Simulation summary

ωB97M-V//ωB97X-D3(BJ) gives the gas-phase dissociative ionization e⁻ + Hmmp → CH3OCHC(CH3)2OH + H⁺ + 2 e⁻ (parent molecule: 1-methoxy-2-methyl-2-propanol) a thermochemical threshold energy at 0 K of 17.52 eV.
ωB97M-V//ωB97X-D3(BJ) gives the gas-phase dissociative ionization e⁻ + Hf(EtCp)(NMe2)2 → Hf(EtCp)(NMe2)⁺ (rearranged) + NMe2 + 2 e⁻ (remark: not checked against measurements) a thermochemical threshold energy at 0 K of 9.10 eV.
B2GP-PLYP-D3(BJ)//ωB97X-D3(BJ) gives dissociative electron ionisation of an isolated SiCl₃(NiPr₂) molecule giving neutral SiCl₂(NiPr₂), Cl⁺ and 2 outgoing electrons (remark: not checked against measurements) a thermochemical threshold energy at 0 K of 17.58 eV.
r2SCAN-D4//ωB97X-D3(BJ) predicts that the gas-phase dissociative electron attachment e⁻ + GaCl2(StBu) → GaCl2⁻ + StBu (remark: not checked against measurements) has a thermochemical threshold energy at 0 K of 0.29 eV.
ωB97M-V//ωB97X-D3(BJ) gives the O₂CH⁺ (rearranged structure) + TiCl₃⁻ ion-pair channel of electron collisions with TiCl₃(O₂CH) in the gas phase (remark: not checked against measurements; far from the other functionals) a thermochemical threshold energy at 0 K of 9.08 eV.
r2SCAN-D4//ωB97X-D3(BJ) gives the gas-phase dissociative electron attachment e⁻ + C6H5F → Ph + F⁻ (parent molecule: fluorobenzene) (remark: not checked against measurements) a thermochemical threshold energy at 0 K of 2.03 eV.
ωB97M-V//ωB97X-D3(BJ) gives the gas-phase dissociative ionization e⁻ + PtCl2 → PtCl + Cl⁺ + 2 e⁻ (remark: not checked against measurements) a thermochemical threshold energy at 0 K of 16.32 eV.
ωB97M-V//ωB97X-D3(BJ) predicts that the gas-phase DEA reaction RuO₂Br₂ + e⁻ → RuO₂Br⁻ + Br (remark: not checked against measurements) has a thermochemical threshold energy at 0 K of -1.76 eV.
r2SCAN-D4//ωB97X-D3(BJ) predicts that the gas-phase dissociative electron attachment e⁻ + Ir(C5Me5)(CO) → Ir(CO)⁻ + C5Me5 (remark: not checked against measurements; a ground state's spin is unsure) has a thermochemical threshold energy at 0 K of 2.05 eV.
B2GP-PLYP-D3(BJ)//ωB97X-D3(BJ) predicts that gas-phase dissociative attachment (e + Mo(CO)(N₂) → CO + Mo(N₂)⁻) (remark: not checked against measurements; a ground state's spin is unsure) has a thermochemical threshold energy at 0 K of 0.69 eV.
PBE0-D3(BJ)//ωB97X-D3(BJ) predicts that dissociative electron ionisation of an isolated HfHCl₂ molecule giving neutral HfCl₂, H⁺ and 2 outgoing electrons (remark: not checked against measurements) has a thermochemical threshold energy at 0 K of 16.65 eV.
B2GP-PLYP-D3(BJ)//ωB97X-D3(BJ) predicts that the gas-phase ion-pair formation e⁻ + Hdmae → (CH3)2NCHCH2OH⁺ + H⁻ + e⁻ (parent molecule: 2-dimethylaminoethanol) (remark: not checked against measurements) has a thermochemical threshold energy at 0 K of 8.58 eV.
PBE0-D3(BJ)//ωB97X-D3(BJ) predicts that the gas-phase dissociative ionization e⁻ + MoCp(OMe)2 → MoCp(OMe) + OCH3⁺ (rearranged) + 2 e⁻ (remark: not checked against measurements) has a thermochemical threshold energy at 0 K of 10.41 eV.
PBE0-D3(BJ)//ωB97X-D3(BJ) gives the gas-phase dissociative ionization e⁻ + Ta(iPr)F4 → Ta(iPr)F3 + F⁺ + 2 e⁻ (remark: not checked against measurements) a thermochemical threshold energy at 0 K of 23.36 eV.
B2GP-PLYP-D3(BJ)//ωB97X-D3(BJ) gives the gas-phase dissociative electron attachment e⁻ + TiF2(NH3) → TiF(NH3) + F⁻ (remark: not checked against measurements; a ground state's spin is unsure) a thermochemical threshold energy at 0 K of 3.36 eV.
PBE0-D3(BJ)//ωB97X-D3(BJ) predicts that the gas-phase ion-pair formation e⁻ + SiMe2F(NHSiMe3) → SiMe2(NHSiMe3)⁺ + F⁻ + e⁻ (remark: not checked against measurements) has a thermochemical threshold energy at 0 K of 8.91 eV.